The reaction Ge2H6 → GeH2(GeH3)* + H* (opening one of the surface's Si-O bonds) on dried a-SiO<sub>2</sub> substrate with strained Si exposed at the surface and free OH at 1.4 groups/nm² (1.45 nm² cell) was studied in optB88-vdW//r²SCAN+rVV10 (remark: r2SCAN+rVV10 missed its lab check on barriers; one patch of a glass that a learned potential made; the slab has a lower form), where its reaction barrier from the adsorbed state equals 0.59 eV and its energy of the transition state with respect to the separated reactants equals -0.09 eV.
Within HSE06 on r²SCAN geometries, a Zn atom (bonded to 4 O at 1.96 to 2.00 Å) in amorphous InGaZnO4 of low density (5.53 g/cm³) (defect-free, quenched sample 4) (remark: such values missed their lab check; a learned potential made the glass) is found to have a ⁶⁷Zn quadrupole coupling C_Q (eQV_zz/h) of 20.1 MHz.
A Cl atom (bonded to Al; one of 3 alike) of intact adsorbed AlCl3 on Ru(0001), with a full layer of H in fcc hollows (coverage 0.99 per nm²) was studied in r²SCAN ΔSCF on r²SCAN+rVV10 geometries (remark: its lab check passed, but had no case like this), where its binding energy E<sub>b</sub> of the chlorine 2p3/2 level with respect to the Fermi energy after calibration to one experimental line equals 197.88 eV.